1. amorphous InGaZnO4, In atom (neighbours O at 2.13, 2.14, 2.19, 2.27, 2.30 and 2.34 Å; nearest metal Zn at 3.09 Å; 4.17 Å from the defect) at interstitial H (charge 0; as H on metal; nearest metals Zn at 1.6 Å, In at 2.0 Å, Zn at 2.5 Å, Zn at 2.7 Å and Ga at 3.0 Å): HSE06 on r²SCAN geometries (remark: a learned potential made the glass; the structure isn't a minimum in HSE06; this form is never the stable one in HSE06) s contribution to the local spin moment in the PAW sphere -0.001 electrons, n$_{p}$↑ − n$_{p}$↓ within the atomic PAW sphere -0.001 electrons, net spin of d character in the atom's projector augmented-wave sphere 0.000 electrons
2. atomic Al adsorbed on Al-terminated θ-CuAl2(001): rev-vdW-DF2 shortest adsorbate-to-substrate Al–Cu bond distance 2.69 Å, shortest bond from adsorbate Al to surface Al 2.70 Å
3. SiO2 on Si(001) (model 2), Si atom (bonded to 1 F at 1.58 Å and 3 O at 1.60 to 1.62 Å; bonded to the added F; 2.5 Å into the amorphous SiO2 from the interface) at an O vacancy with added 2 F (charge 0; 0.4 Å into the amorphous SiO2 from the interface) in a stack: HSE06 ΔSCF (remark: atoms' shifts narrowly missed their lab check; one small model of the interface; the frozen core made Si's shifts 12% too large in test molecules; includes this model's interface dipole) BE(Si 2p) − mean BE(Si 2p inside defect-free Si) 4.22 eV
4. cubic Y$_{2}$O$_{3}$, N$_\text{O}$ center, charge +3, spin 1, about C1 symmetry, nucleus: Y with 5 O at 2.15 to 2.30 Å and 1 N at 2.72 Å, 2.72 Å from the atom with the most spin: r²SCAN on HSE06 geometries (remark: this charge is never the stable one; the isotropic part lacks core polarization) ⁸⁹Y Fermi contact coupling a$_{iso}$ -1.55 MHz, ⁸⁹Y dipolar hyperfine coupling constant T (A∥ = A$_{iso}$ + 2T) -1.05 MHz
5. monoclinic ZrO$_{2}$, Cl$_\text{i}$ center, chemical potentials referenced to the elemental phases: DFT-HSE06 (remark: a lower state may be missing; not checked against measurements) formation energy (E$_{F}$ = E$_{g}$/2) 3.83 eV, lowest-formation-energy charge state at midgap -1 e, E$_{form}$ at the VBM (q = +3) -0.16 eV, E$_{form}$ at the VBM (q = +1) 2.55 eV, E$_{form}$ at the VBM (q = -1) 6.46 eV
6. W in Im$\bar{3}$m, no. 229, migration of the P interstitial: r²SCAN+rVV10 on rescaled r²SCAN geometries (remark: not checked against measurements; the barrier differs much at the rougher settings that chose the path) E$_{m}$ (3D diffusion, without ZPE) 0.40 eV, 3D diffusion barrier with r2SCAN zero-point correction 0.38 eV
7. 2H-MoTe$_{2}$, B$_\text{Te}$ center: r²SCAN+rVV10 with HSE06 band edges (remark: such peaks were too low in GaN) free-to-bound emission peak (radiative electron capture, initial q = 0) 0.64 eV
8. zinc-blende GaAs in F-43m, Cu on Ga's site: DFT-HSE06 nearest-neighbor Cu-As distance (charge state 0) 2.35 Å, displacement of Cu from the lattice site in charge state 0 0.01 Å, nearest-neighbor Cu-As distance (charge state -1) 2.36 Å, displacement of Cu from the lattice site in charge state -1 0.01 Å, nearest-neighbor Cu-As distance (charge state -2) 2.35 Å, displacement of Cu from the lattice site in charge state -2 0.03 Å
9. single F-for-O substitution in amorphous-phase Ga$_{2}$O$_{3}$, fluorine incorporated as fluoride, binding three gallium atoms at 1.92, 2.17 and 2.23 Å, defect charge +1: DFT-r2SCAN (remark: a learned potential made the glass) maximum harmonic wavenumber ν̃_max of the defect atoms, host held fixed 412 cm-1, Bader charge q$_{Bader}$ of that F -0.80 e
10. non-crystalline In-Ga oxide of metal composition In:Ga = 1:2, O atom (bonded to 1 In and 2 Ga; 3.92 Å from the defect) at an O vacancy (charge +2; the missing O was bonded to 4 In; nearest metals In at 2.0 Å, In at 2.2 Å, In at 2.5 Å, Ga at 3.2 Å and In at 3.5 Å): LAK on r²SCAN geometries (remark: such values missed their lab check; a learned potential made the glass; includes a lasting rearrangement of the glass) C_Q(¹⁷O) 5.28 MHz
11. B-doped wurtzite AlN with B on 2.08% of cation sites, stress-free, single Al$_{47}$BN$_{48}$ special quasirandom structure, collective polarization reversal through the hexagonal-BN-like intermediate: r²SCAN+rVV10 volume per cation site at the transition state 19.37 Å³, transition-state c/a ratio 1.297, calculated E$_{g}$ (at the transition state) 3.78 eV
12. isolated system of two neutral rubidium atoms, lowest-energy state found, with respect to the isolated atoms: scalar-relativistic PBE0 (remark: not checked against measurements) pair potential V(r) at r = 2.2 Å 4.185 eV, pair potential V(r) at r = 2.4 Å 2.286 eV, pair potential V(r) at r = 2.6 Å 1.253 eV, pair potential V(r) at r = 2.8 Å 0.656 eV, pair potential V(r) at r = 3 Å 0.279 eV, pair potential V(r) at r = 3.25 Å -0.033 eV
13. amorphous SiO$_{2}$ with 4.1×10¹⁴ OH/cm², reaction Ru(tmm)(CO)3 → Ru(tmm)(CO)2* + CO (Ru(tmm)(CO)3 = tricarbonyl(trimethylenemethane)ruthenium) at a full inhibitor layer of (3-aminopropyl)triethoxysilane (bound by APTES + H* → SiC7H18NO2* + C2H6O; 1.4 per nm²), A = 1.45 nm² per cell: r²SCAN+rVV10 (remark: not checked against measurements; one patch of a glass that a learned potential made; other bonds change too; the slab has a lower form) energy of the adsorbed products relative to the separated reactants 1.10 eV, energy of the separated products relative to the separated reactants 1.23 eV
14. Pt(MeCp)Me3 adsorbed on fluorinated monoclinic HfO2(-111), with 18.3 F per nm², 0.76 intact molecules per nm²: HSE06-D3//r²SCAN+rVV10 (remark: not checked against measurements; the surface is metastable, as it has a lower form; a bond of the surface opens) adsorbate binding energy E$_{b}$ (more negative = stronger binding) -0.94 eV
15. ferroelectric LiTaO$_{3}$ in R3c, no. 161, As$_\text{O}$ center, dopant-favourable growth limit, (Δμ_As, Δμ_O) = (0, -3.86) eV with respect to the elements: r²SCAN with HSE06 band edges (remark: not checked against measurements) E$_{form}$ at the VBM (q = +3) -6.96 eV, E$_{form}$ at the VBM (q = +2) -2.62 eV, E$_{form}$ at the VBM (q = +1) 0.71 eV, E$_{form}$ at the VBM (q = 0) 4.67 eV, E$_{form}$ at the VBM (q = -1) 8.59 eV
16. gaseous ZnCl2(NMe3), name: dichloro(trimethylamine)zinc: PBE0-D3(BJ)//ωB97X-D3(BJ) (remark: not checked against measurements) vertical IP 9.74 eV, adiabatic IP (cation fragments into a weakly bound complex) 8.33 eV, adiabatic electron affinity (AEA) 0.48 eV, vertical detachment energy (VDE) of the anion 1.65 eV
17. surface-bound Ti(N(CH$_{3}$)$_{2}$)(NH$_{3}$) on TiN(100) with mixed nitrogen–titanium termination: r²SCAN+rVV10//rev-vdW-DF2 (remark: the same calculation in rev-vdW-DF2 missed its lab check) energy of formation from Ti(s), CH$_{4}$(g), NH$_{3}$(g) and H$_{2}$(g) 1.07 eV
18. surface reaction H$_{2}$* + Cl* → HCl* + H* on the Co/Si-terminated CoSi$_{2}$(110) surface: optB88-vdW//rev-vdW-DF2 (remark: not checked against measurements) ΔE$_{r}$ (each adsorbed species calculated separately) 0.96 eV
19. a-SiBCN (8 at.% H, Si$_{28}$B$_{24}$N$_{54}$C$_{8}$H$_{10}$ supercell), reaction B-C + H2O → B-OH + H-C of one molecule with one B-C bond, at a representative 1.6 Å B–C bond, with the attacked B coordinated by 2 N and 1 C, and the leaving C by 4 B at 108°, 118° and 119° to that bond: r²SCAN on r²SCAN+rVV10 geometries (remark: the same calculation in r2SCAN+rVV10 missed its lab check on reaction energies; the glass is a bond-switching model; this glass's gap and easiest reactions may be those of defects) reaction energy relative to the gas-phase molecule and the pristine glass (negative = exothermic) 0.56 eV
20. aqueous cleavage of the Si-O bond of SiF2-O in the ring SiF2O(SiH2O)3 (a cluster model of SiO2) by acid hydrolysis with H3O⁺, 1 M etchant, 3 more waters treated explicitly, associative channel: LC-ωPBE-D3(BJ)/SMD//B3LYP-D4 (remark: this method missed its lab check; in ωB97M-V/SMD it lies below a neighboring minimum, so is no barrier from that side; probably too high, as the hydronium must stay beside the bond) relative Gibbs energy of TS4 (Si-O bond breaking, 25 °C, separated reactants set to zero) 77.3 kJ mol⁻¹
21. (111) surface of cubic bixbyite In$_{2}$O$_{3}$, initially clean, following adsorption of 10.1 HBr nm⁻², surface area of 1.78 nm² per cell: r²SCAN+rVV10 (remark: a rebuilt layer, which a real surface needn't reach) E$_{VBM}$ − E$_{vac}$ for the upper half of the slab -7.39 eV, vacuum-referenced CBM projected on the upper half of the slab -5.09 eV
22. non-crystalline In-Zn oxide of metal composition In:Zn = 1:1, H atom (of a hydroxyl; nearest O at 0.977 and 2.25 Å; its O has Zn at 2.05 Å (which has 4 O), In at 2.11 Å (4 O)) at an O vacancy holding two H (charge +2; as one H on metal and a hydroxyl; the missing O was bonded to 4 In; nearest metals In at 1.9 Å, In at 2.2 Å, In at 2.3 Å, In at 2.3 Å and Zn at 3.5 Å): LAK on r²SCAN geometries (remark: such values missed their lab check, which had only other elements; a learned potential made the glass) nuclear quadrupole coupling constant C_Q of ²H 0.263 MHz, electric-field-gradient (EFG) asymmetry η 0.04
23. the aqueous cleavage of the Si-Si bond of Si(OH)-Si under the dimer of a nine-atom cage cut from Si(100) and capped with H (a cluster model of silicon) by HF, 3 further explicit waters, etchant at 1 mol/L, associative path: r²SCAN-D4/SMD//B3LYP-D4 (remark: this method missed its lab check) complexation free energy at 25 °C (reactant complex minus separated reactants) 14.5 kJ mol⁻¹, ΔG for forming the first intermediate, an adduct, from the separate reactants at 25 °C 49.0 kJ mol⁻¹, Gibbs free energy of TS2 (Si–Si bond cleavage) relative to the separated reactants at 25 °C 74.2 kJ mol⁻¹, ΔG of the second intermediate vs. separated reactants (bond broken, new group bound to the center, 25 °C) 62.7 kJ mol⁻¹, ΔG‡ of TS3 (step with 2 H transfers) with respect to the separated reactants at 25 °C 55.2 kJ mol⁻¹, relative Gibbs energy of the post-reaction complex (25 °C, separated reactants as zero) -74.6 kJ mol⁻¹
24. polar orthorhombic (Pca21) ZrO2 with Sc on 6.25% of the cation sites and Nb on 6.25% of the cation sites, stress-free, one quasi-random Zr28Sc2Nb2O64 cell, uniform polarization reversal with the polar and spacer layers swapping roles: DFT-PBEsol (remark: the same calculation in r2SCAN+rVV10 missed its lab check; another path to the same state is lower; real films switch at far lower fields) intrinsic coercive field from max. dE/dP along the path, forward switching 15.0 MV/cm, intrinsic switching field from the maximum slope of the energy path, backward 14.3 MV/cm
25. amorphous Al$_{2}$O$_{3}$ with 7.2×10¹⁴ OH/cm², reaction [C2H5O]* + Mo(NtBu)2(NMe2)2 → NMe2* + [C2H5O]Mo(NtBu)2(NMe2) (Mo(NtBu)2(NMe2)2 = bis(tert-butylimido)bis(dimethylamido)molybdenum) at a full inhibitor layer of ethanol (bound by EtOH + OH* → C2H5O* + H2O; 5.4 per nm²), less one molecule per cell,, A = 1.11 nm² per cell: optB88-vdW//r²SCAN+rVV10 (remark: not checked against measurements; one patch of a glass that a learned potential made; the slab has a lower form) energy of the separated products relative to the separated reactants 0.39 eV
26. gas-phase dissociative ionization e⁻ + HNEtMe → CH2NHMe⁺ + CH3 + 2 e⁻, parent molecule: ethylmethylamine: CCSD(T)//ωB97X-D3(BJ) thermochemical threshold E$_{th}$(0 K) 9.23 eV
27. the reaction chain-C6* → CCCCC* + C* on Al-terminated γ-TiAl(110), chain-C6: a chain of bare carbon atoms: rev-vdW-DF2 (remark: the surface itself rearranges; a much lower path may exist) breaking C–C bond length in the transition state 1.76 Å, ν$_{imag}$ of the transition state (magnitude, slab frozen) 120 cm-1, zero-point energy contribution to the forward activation barrier -0.10 eV
28. amorphous In-Ga oxide (In:Ga = 3:1), O atom (bonded to 4 In at 2.12 to 2.50 Å), defect-free, quenched sample 3: r²SCAN with semicore states (remark: such values missed their lab check; a learned potential made the glass) C_Q(¹⁷O) 3.01 MHz
29. PtSi in Pnma, no. 62, isolated [010] wire in vacuum, 0.57 nm in diameter,, 6 atoms per unit cell, composition Pt$_{3}$Si$_{3}$: DFT-r2SCAN (remark: magnetic here, unlike the bulk, perhaps spuriously; another spin state competes) DOS at E$_{F}$ 0.623 states/(eV atom)
30. rutile-type TiO$_{2}$–GeO$_{2}$ superlattice with (100) interfaces, 2 and 2 cation planes in turn, stress-free, space group Pmn21, the ideal rutile cell's axes: r²SCAN+rVV10 (remark: this method missed its lab check; undoped rutile TiO2 comes out much too soft) soft-mode wavenumber along a 270 cm-1, soft-mode wavenumber along b 236 cm-1, frequency of the c-polarised soft phonon 112 cm-1, soft-mode fraction of the ionic dielectric constant along a 0.72, Δε$_{soft}$/ε$_{ion}$ along b 0.53, soft-mode fraction of the ionic dielectric constant along c 0.62
31. ruthenium interstitial in amorphous MgSiO$_{3}$, net charge +3, Fermi energy at midgap, cell average over ground-state sites: DD-PBE0 on r²SCAN geometries (remark: not checked against measurements; a learned potential made the glass) formation energy with μ_Ru set to the energy of an isolated Ru atom -1.75 eV
32. reaction Ru(EtCp)2(g) + 5/2 (CH3)3CNH2(g) → Ru(s) + 43/4 C2H4(g) + 5/2 HCN(g): optB88-vdW//rev-vdW-DF2 (remark: this method missed its lab check, putting depositions too far uphill) reaction energy (electronic) 12.02 eV, reaction Gibbs energy at 200 °C with all gaseous species at partial pressures of 1 bar 3.20 eV, reaction Gibbs energy at 300 °C with all gaseous species at partial pressures of 1 bar 1.58 eV, reaction Gibbs energy at 400 °C with all gaseous species at partial pressures of 1 bar -0.03 eV